Within rev-vdW-DF2, scission of surface-bound Ir(CH2CHCH2)(CO)3 into surface-bound Ir(CH2CHCH2)(CO)2 and CO on Ir(211) predosed with O to 7.7 atoms/nm² (surface cell area 1.82 nm²) (remark: this method missed its lab check on clean surfaces' barriers) is found to have a TS energy vs. gas-phase reactant of -2.24 eV.

Within r2SCAN on r2SCAN+rVV10 geometries, the reaction Ga-O + HF → Ga-F + H-O of one molecule with one Ga-O bond in amorphous-phase Ga2O3 (attack at the Ga of one GaO5 unit, 1.84 Å bond taken as typical, leaving O shared by 3 Ga at 99° and 129° to this bond) (remark: barely checked against measurements; a learned potential made the glass; other bonds change too; probably about 0.2 eV too low, to judge by coupled cluster on molecules; the search is unsure in glasses with a metal; the attacked bond doesn't fully break) is found to have a saddle-point energy (isolated molecule + pristine glass taken as zero) of 0.83 eV and an activation barrier ΔE‡ referenced to the molecule's most stable precursor state at the bond of 1.41 eV.

a single Mo adatom on Al(111) with Ga in a quarter of its top layer was studied in r2SCAN+rVV10 (remark: the adatom is metastable, as it's lower once it enters or rearranges the surface; functionals disagree on its spin; the added element's arrangement is assumed), where its minimum adatom–Ga distance in the ground-state adsorption geometry equals 2.47 Å, its height h at the preferred adsorption site, above the top atom of the clean surface equals 1.63 Å and its absolute Hirshfeld spin moment of the adatom at its most stable site equals 2.53 μB.

Within LDA, vacancy-compensated N-doped tetragonal Hf0.5Zr0.5O2 (P42/nmc), with N on 3.12% of anion sites and vacancies on 1.56% of O sites (Hf16Zr16O61N2 SQS supercell, one configuration, matched to the polar phase's (111) plane at -2% biaxial strain, own lowest-energy orientation) (remark: the same calculation in r2SCAN+rVV10 missed its lab check) is found to have a relative energy with respect to the ferroelectric Pca2_1 film of -5.3 meV per formula unit.

the reaction Al(N(CH3)2)(hfac)* → Al(hfac)* + N(CH3)2* on Al/Cu-terminated η2-CuAl(001) (axes b < c < a) (hfac: hexafluoroacetylacetonate) was studied in r2SCAN+rVV10//rev-vdW-DF2 (remark: this method puts whole depositions too far uphill), where its reaction energy E_rxn, non-interacting separate adsorbates equals 1.01 eV.

V_O near the interface of orthorhombic Hf0.5Zr0.5O2 with its (100) face on amorphous Al2O3 (a-Al2O3 side, 1.0 Å from interface 2, local coordination 2 Al + 1 Zr) was studied in HSE06 (remark: one site in one model), where its spin-only total magnetic moment of the supercell, charge state 0 equals 0.00 μB and its shortest Al-Al distance across the vacancy in charge state 0 equals 2.98 Å.

Within RPBE on r2SCAN geometries, dissolved Ga in TaSi2 (space group P6222) (rich limits set by the pure elements or spontaneous vacancies, ignoring other compounds) (remark: the same calculation in r2SCAN missed its lab check) is found to have an equilibrium activation energy Q for diffusion via Si vacancies in the Ta-rich limit, measured from its lowest-energy site of 1.87 eV and a Q (V_Si mechanism, equilibrium, Si-rich, from the most stable site) of 2.53 eV.

Within ωB97M-V/C-PCM//B3LYP-D4, In–O bond cleavage in In(OH)2(H2O)-OIn(OH)2(H2O) (a cluster model of In2O3) by HBr in aqueous solution (explicit solvation by 3 extra waters, 1 molar etchant in preassociated form, bond from metal to entering group formed first) (remark: this method missed its lab check; includes the metal's uptake of water; the metal may hold too few waters; forms with a further bridge, which can be much lower, were left out) is found to have a ΔG of the reactant complex vs. separated reactants (25 °C) of -129.4 kJ mol⁻¹.

the cleavage of AlClI3* into AlI3* and Cl* on the Al/Cu-terminated (101) surface of θ-phase CuAl2 was studied in harmonic transition-state theory on r2SCAN+rVV10//rev-vdW-DF2 (remark: the same calculation in rev-vdW-DF2 missed its lab check on barriers; the path may rise further; only an estimate, as no saddle converged; further bonds break past the saddle), where its log10 of the forward rate coefficient in s⁻¹ at 200 °C equals 10.8, its log10 of the forward rate coefficient in s⁻¹ at 300 °C equals 11.1, its log10 of the forward rate coefficient in s⁻¹ at 400 °C equals 11.3 and its log10(k_rev/s⁻¹) at 300 °C, per site at unit coverages equals 2.7.

Within r2SCAN + T-matrix and Boltzmann transport, zinc-site cerium in GaInO4Zn (space group R3m, rhombohedral) (ordered model, q = +2, n_def = 1×10²⁰ cm⁻³, T = 300 K, BTE-RTA without phonon-carrier scattering) (remark: this method missed its lab check on dopants that give free carriers; the defect's scattering is probably a little low; the real, disordered material conducts heat much less well) is found to have a phonon frequency at 50% cumulative lattice thermal conductivity of 1.5 THz and a phonon mean free path Λ corresponding to a normalized cumulative thermal conductivity of 50% of 71 nm.

Within PBEsol ΔSCF on r2SCAN+rVV10 geometries, a C atom (bonded to 3 F and C; C-F 1.34 Å, C-C 1.53 Å) of intact adsorbed hexafluoroacetylacetone (enol) on clean Pt(111) (at a coverage of 0.94/nm²) (remark: its lab check passed, but had no case like this) is found to have a C 1s binding energy (referenced to the Fermi level, calibrated to one measured line) of 291.15 eV.

Within r2SCAN on r2SCAN+rVV10 geometries, a Cl atom (in Cl4Si2; bonded to Si; one of 2 alike) of reacted Si2Cl6 (split into Cl4Si2 (on Ga and N) and 2 × Cl (on Ga)) on clean GaN(10-10) slab (at a coverage of 1.01/nm²) (remark: other products may be lower) is found to have a Q_Bader of Cl (ground state) of -0.72 e, a Bader charge on core-ionised Cl, counting the hole's positive charge of 0.02 e, a Bader electrons gained by the adsorbate upon core-hole creation (overestimates the charge transfer) of 0.25 and a full span of initial-state Cl 2p3/2 XPS shifts within the set of like atoms (highest − lowest) of 0.11 eV.

Within ωB97M-V/SMD//B3LYP-D4, the aqueous oxidation of the In-As bond of In(OH)2(H2O)-AsH2 (a cluster model of InAs) by Cl2 (3 further explicit waters, etchant at 1 mol/L, multistep oxidation) (remark: this method missed its lab check; another path, with a much lower barrier, may be taken instead; rough, as its top isn't a saddle; the metal has fewer neighbors than in many solids, so may react far more easily than its film; the metal may hold too few waters; ωB97M-V's barriers on metals are below measured ones) is found to have a gas-phase electronic contribution to ΔG‡ at 25 °C of 54.5 kJ mol⁻¹, an implicit solvation term in ΔG‡ (25 °C) of -50.8 kJ mol⁻¹, a ΔZPVE term in ΔG‡ (25 °C) of 1.2 kJ mol⁻¹, a ΔH‡_thermal (25 °C, excl. ZPE) of -1.2 kJ mol⁻¹ and a −TΔS contribution to ΔG‡ at 25 °C of 2.3 kJ mol⁻¹.

the surface step MoBr4* + B* → MoBr3* + BBr* on an Mo(110) slab carrying 23.2 preadsorbed B atoms per nm² (surface cell area 1.12 nm²) was studied in r2SCAN+rVV10//rev-vdW-DF2 (remark: the same calculation in rev-vdW-DF2 missed its lab check on clean surfaces' barriers; the path may rise further; only an estimate, as no saddle converged), where its activation barrier with respect to the separately adsorbed reactants equals 0.66 eV.

The etch step (*Ge)(*GeH)2GeH + H2(g) → (*GeH)2GeH2 + *GeH (H2 breaking the Ge-Ge back bond) on Ge(110), with one H on each top Ge atom (1.36 nm² cell) was studied in HSE06-D3(BJ)//r2SCAN+rVV10 with a ωB97M-V cluster correction (remark: not checked against measurements), where its pre-reaction adsorption energy (negative = favorable) equals -0.04 eV and its reaction energy from separated reactants to product equals 0.57 eV.

Within r²SCAN, an excess hydrogen atom in a-Ta4N (in one cell, at the highest saddle of the easiest endless path, with nearby atoms Ta 1.79, Ta 1.92, Ta 1.98, N 2.04 Å away) (remark: a learned potential made the glass) is found to have a partial charge on hydrogen from Bader analysis of -0.64 e, a partial atomic volume Ω_H (rough estimate) of 2.3 Å³ and a Δr_max over all host atoms (found for Ta) of 0.09 Å.

Within HSE06-D3(BJ)//r2SCAN+rVV10 with a ωB97M-V cluster correction, the reaction O-InMe2* + OH → O-InMe(OH)* + Me (ligand's substitution by a radical; following O-H* + InMe3 → O-InMe2* + CH4; the grafted In is bonded to one O and one OH of the surface) on α-cristobalite SiO2(101) with 4.9 single silanols per nm² (1.63 nm² cell) (remark: not checked against measurements; an electron probably moves, or a bond changes, on adsorption; the surface has already gained unpaired spins) is found to have an adsorption energy prior to reaction (negative values indicate binding) of -1.32 eV.

Within PBE0-D3(BJ)/SMD//B3LYP-D4, neutral In–O bond hydrolysis in In(OH)2(H2O)–OIn(OH)2(H2O) (In2O3 cluster model) in water (hydrolysis pathway, in pure water, 3 extra water molecules treated explicitly) (remark: this method missed its lab check; includes the metal's uptake of water; the metal may hold too few waters; forms with a further bridge, which can be much lower, were left out) is found to have a ΔG of the reactant complex vs. separated reactants (25 °C) of -37.4 kJ mol⁻¹, a free energy change from the separate reactants to the In-O bond-breaking transition state at 25 °C of -12.3 kJ mol⁻¹ and a Gibbs free energy of the product complex relative to the separated reactants at 25 °C of -20.9 kJ mol⁻¹.

a Si dangling bond (backed by three O) near the interface of SiO2 on Si(001) under 1.5% biaxial compression (3.6 Å into the amorphous SiO2 from interface 2, total charge 0, reaction: Si• + H2 → Si-H + H) was studied in r2SCAN+rVV10 (remark: one path at one site in one model; the same calculation in HSE06 missed its lab check), where its activation energy of the forward reaction equals 0.46 eV, its reverse barrier equals 0.08 eV and its energy difference between final and initial states, E_f − E_i equals 0.38 eV.

An O atom (bonded to 2 In and 1 Ga at 1.85 to 2.13 Å) in amorphous phase of In-Ga-Zn-O with 4:1:1 cation stoichiometry (quenched, defect-free, sample ID 7) was studied in r²SCAN (remark: such values missed their lab check; a learned potential made the glass), where its ¹⁷O C_Q equals 5.10 MHz and its η (EFG) equals 0.29.

The 10 O atoms (those within 4 Å of the defect) at interstitial H (charge -1; as H on metal; nearest metals In at 2.0 Å, In at 2.1 Å, In at 2.8 Å, In at 3.0 Å and Zn at 3.0 Å) in In-Zn-O in the amorphous phase (In:Zn at. ratio 2:1) was studied in r²SCAN (remark: not checked against measurements; a learned potential made the glass; usually not the lowest form at this charge; includes a lasting rearrangement of the glass; without the cell's charged background, about 0.2 eV higher per unit of positive charge), where its mean O 1s binding energy shift in the initial-state approximation, relative to the same atoms without the defect equals 0.02 eV.

the surface reaction CH2NH2_ads → CHNH2_ads + H_ads on RuAl(110), Al/Ru termination was studied in r2SCAN+rVV10//rev-vdW-DF2 (remark: not checked against measurements; the slab's lower magnetic state isn't used), where its reaction energy E_rxn, non-interacting separate adsorbates equals -0.44 eV.

gaseous Ni(MeCp)(OH) (name: hydroxo(methylcyclopentadienyl)nickel) was studied in binary-encounter-Bethe (BEB) theory on G0W0 levels//ωB97X-D3(BJ) (remark: not checked against measurements), where its maximum total ionisation cross section by electron impact equals 19.7 Å² and its energy of the electron-impact ionisation cross-section maximum equals 86 eV.

the gas-phase ligand-exchange reaction Ti(CH3)2I2 + Al(CH3)3 → Ti(CH3)3I + Al(CH3)2I was studied in transition-state theory with Eckart tunneling on r2SCAN-D4//ωB97X-D3(BJ) (remark: not checked against measurements; a lower saddle may exist; part of the path wasn't followed, so the barrier may be higher), where its base-10 logarithm of the limiting high-pressure rate constant k_∞ in cm³ molecule⁻¹ s⁻¹ at 100 °C equals -19.9, its base-10 logarithm of the limiting high-pressure rate constant k_∞ in cm³ molecule⁻¹ s⁻¹ at 200 °C equals -19.0, its base-10 logarithm of the limiting high-pressure rate constant k_∞ in cm³ molecule⁻¹ s⁻¹ at 300 °C equals -18.4 and its base-10 logarithm of the limiting high-pressure rate constant k_∞ in cm³ molecule⁻¹ s⁻¹ at 400 °C equals -17.9.